First-principles data

formula	space group	theory	computed bandgap energy [eV]
KCdCrBr6	P312	LDA	1.4